Au1 Ti2(001) surface (space group I4/mmm), film thickness 16.7 Å; HSE03; work function: 4.17 eV
Cu1 Ga2 Sc2 (space group P4/mbm); PET-OMat-S (machine-learned potential) (remark: without LO-TO splitting); top optical phonon: 263 cm-1
C1 Ge2(100) surface (space group I4̄m2), film thickness 5.2 Å; MACE-MPA-0 (machine-learned potential); surface energy: 1.06 J/m2
As2 Cs1 Na1 Pt1 (space group Cmcm); AM05; mean electron mass: 0.42 m_e
ordered BaSi₀.₂₅Ge₁.₇₅ (space group R3); MS0 (remark: doubtful: it includes the strain energy of another functional's geometry); energy of formation: -0.50 eV/atom
Co3 Fe1 Ni12 (space group Amm2); SevenNet-0 (machine-learned potential); shear modulus (Hill average): 70.04 GPa; Young's modulus (Hill average): 188.7 GPa; highest zone-centre vibration of the computed cell: 311.5 cm⁻¹; energy of mixing from CoNi3 and FeNi3 in the I4/mmm structure: 3.340 meV/atom; Poisson's ratio (Hill average): 0.347; longitudinal speed of sound in a polycrystal: 5.793 km/s
C3 Hf1 N3 Nb5 (space group P3m1); HSE06; density of states within about 0.4 eV of the Fermi level: 0.237 states/eV per atom
InCrS3 (space group Cmc21), sheet, 1 layer; PBEsol+SOC; net moment: 0.60 μB/atom
Ga3 Mg3 Ru2 (space group P6̄2m), neutral antisite Ga on the Mg sublattice (GaMg), 24-atom cell, chemical potentials of the pure elements; BLYP (remark: doubtful: it includes the strain energy of another functional's geometry); defect formation energy: 0.10 eV
As2 Ge3 P1 (space group C2/m); HSE06+D3; lattice constant a: 16.06 Å; lattice constant b: 3.718 Å; lattice constant c: 9.584 Å; density: 4.775 g/cm³; mean distance to the nearest neighbour: 2.390 Å; β of the conventional cell: 104.3 °
Pd3 Ti1 Zn2 (space group P4/mmm); GGA-PBEsol; density of states within about 0.2 eV of the Fermi level: 0.544 states/eV per atom; spin polarisation near the Fermi level: -4.03 %; shear modulus (Hill average): 60.43 GPa; Young's modulus (Hill average): 162.0 GPa; elastic constant C11: 242.2 GPa; elastic constant C12: 106.5 GPa
Ca2 Ga6 Y1(101̄0) surface (space group P6/mmm), film thickness 19.0 Å; r²SCAN; density of states within about 0.2 eV of the Fermi level: 0.454 states/eV per atom